First-principles data

formula  symmetry  case  theory  remark  isotropic ⁶⁹Ga hyperfine coupling a [MHz]  axial ⁶⁹Ga hyperfine coupling b (A∥ = a + 2b) [MHz]
beta-gallium(III) oxide  -  iridium-for-gallium substitution, charge +2, spin 1, on the Ga site with 6 O at a mean 2.00 Å, about Cs symmetry, nucleus: Ga with 6 O at 1.91 to 2.11 Å, 3.13 Å from the atom with the most spin, mean of 2 alike  PBEsol on HSE06 geometries  the isotropic part lacks core polarization  -13.6  0.31
wurtzite GaN  P63mc  Sr on Ga's site, charge 0, spin 1/2, about Cs symmetry, nucleus: Ga with 4 N at 1.92 to 1.98 Å, 1.98 Å from the atom with the most spin  PBEsol on HSE06 geometries  the isotropic part lacks core polarization  -52.6  -2.21